formula  symmetry  case  functional  remark  largest spin moment on one atom [μB]
Ca2TiFeO6  P4/mmm  -  DFT-HSE06  -  3.350
Gd2O2Se  P-3m1  -  DFT-HSE06  -  6.871
LiFe5O4F8  Cmmm  -  PBE+U  -  4.330
K2VF6  Cmcm  -  DFT-r2SCAN  -  0.960
Sr2GeMnO6  P-3m1  in the Sr2PbMnO6 lattice  PBE0  -  2.752
Mn3FeNi3O8  C2/m  -  DFT-r2SCAN  -  4.430
Cs4Cr2S5  Cm  -  optB88-vdW  -  2.750
HfFeIn  P2_1/m  -  DFT-PBE  -  1.020
HfVTi2O8  Cmmm  -  r2SCAN+rVV10  -  0.962
CrFe2Al  Fm-3m  -  DFT-PBE  -  0.928
NaLa4CoO8  Cmmm  -  DFT-r2SCAN  -  0.000
MoVS4  P-6m2  -  HSEsol  -  0.970
MnTi2As2O10  P2_1/c  -  DFT-r2SCAN  -  4.530
CrBr2  P4_2/mnm  -  LDA (VWN)  -  3.533
EuIn2As2  P6_3/mmc  -  DFT-r2SCAN  -  6.838
MgCoO2  P3m1  -  PBE+U  not the ground state  2.614